Calculated properties

Compound	System	Functional	Remark	Result
bcc Mo(110) / about 7 Å of melt-quenched MoO2 / hcp Ru(0001) junction	the lowest in energy of 3 small samples, listed from the bottom up, matched at 14:15 surface cells, strained by up to 1.4%, each crystal's close-packed rows turned from the last one's by 11°	DFT (r2SCAN)	a learned potential made the glass; the film has reacted with the leads	mean Bader charge of the interlayer's O atoms -1.11 e; mean Bader charge of the interlayer's Mo atoms 1.80 e
C54 TiSi2(001) / 2.6 O atoms per nm² / bcc Mo(110) junction	bottom → top, 4:11 surface cells, max. strain 2%, θ = 13° between close-packed rows of successive crystals, axes a < b < c	DFT (r2SCAN)	an idealized interface	mean Bader charge of the interlayer's O atoms -1.61 e; shortest O-Si distance 1.73 Å; shortest O-Ti distance 2.00 Å; shortest O-Mo distance 2.93 Å